First-principles data

formula	space group	system	theory	formation energy ΔEf with the Fermi level at the center of the bandgap [eV]
La₃CuSnSe₇	P6₃	Mg incorporated on the Cu sublattice, in the growth that favours it most	r²SCAN+rVV10 with HSE06 band edges	0.49